Computed values

## monoclinic Cu2S2SeZr [C2/m, #12]
DFT-r2SCAN results
C46: 2.3 GPa

## triclinic AgC2N2H4S [P-1, #2]
r2SCAN+rVV10 results
electron effective mass at 20° from [10−1]: 0.64 m0
effective electron mass m*_e (∥ [111]): 1.1 m0
electron effective mass at 25° from [1−10]: 4.4 m0

## orthorhombic Al2In3Sr3 [Cmcm, #63]
DFT-r2SCAN results
CIE 1976 lightness: 80
CIELAB a*: -2
CIE b*: -2
C*_ab: 3

## monoclinic Cl8CrRb3Tl3 [C2/m, #12]
r2SCAN+U+rVV10 results
CBM effective mass: 3.90 m0

## RhPtGa [Pnma]
DFT-r2SCAN results
average volume per atom: 14 Å³ per atom

## tetragonal LiMg5Sc2 [I4/mmm, #139]
DFT-r2SCAN results
imaginary part of the interband dielectric function at 3 eV: 14
imaginary part of the interband dielectric function at 5 eV: 1.6

## Ta2Mo3 [P4/mmm]
DFT-r2SCAN results
maximum ρλ over the transport axes: 9.70 ×10⁻¹⁶ Ω m²

## triclinic C14H13F2N3O2S [P-1, #2]
r2SCAN+rVV10 results
formation energy from the elements: -0.2 eV per atom

## orthorhombic CaMnP2 [Pnma, #62]
DFT-r2SCAN results
Ca 3d projected DOS at the Fermi level (states/eV per Ca atom): 0.065
Mn 3d projected DOS at the Fermi level (states/eV per Mn atom): 0.015
P 3p projected DOS at the Fermi level (states/eV per P atom): 0.050

## triclinic C14H17N5 [P-1, #2]
r2SCAN+rVV10 results
hole effective mass m_h* at 19° to the [110] axis: 7.3 m0
hole effective mass m_h* at 10° to the [1−10] axis: 15 m0

## PrTbYb2S6 [P21/m]
r2SCAN+rVV10 results
avg. Bader vol. (Pr): 19.1 Å³
avg. Bader vol. (Tb): 16.0 Å³
avg. Bader vol. (Yb): 14.4 Å³
avg. Bader vol. (S): 27.9 Å³

## monoclinic Ge3LaPt [P2/m, #10]
DFT-r2SCAN results
average volume per atom: 21 Å³ per atom

## monoclinic FO2Sb [C2/c, #15]
DFT-r2SCAN results
effective hole mass parallel to b: 6.1 m0
hole effective mass at 3° from the c axis: 8.2 m0
hole effective mass m_h* at 3° from the (100) normal: 9.5 m0

## monoclinic Au2Cs2Si [C2/c, #15]
DFT-r2SCAN results
minimum Au–Si interatomic distance: 2.47 Å
minimum Cs–Au interatomic distance: 3.62 Å

## Nb4PTe4 [Pbam]
r2SCAN+rVV10 results
formation energy from the elements: -0.7 eV per atom

## orthorhombic Ba2PdZn3 [Fmmm, #69]
DFT-r2SCAN results
CIE 1976 lightness: 84
CIELAB a*: -1
CIE b*: 11
C*_ab: 11